Formula & Case & Method & Remark & Highest thermodynamically stable charge state [e] \\
\hline
ferroelectric orthorhombic HfO$_{2}$ & La$_{\mathrm{Hf}}$-Sc$_{\mathrm{Hf}}$ associate & HSE & the host may rearrange around La_Hf–Sc_Hf(+2); shallow levels aren't counted & 2 \\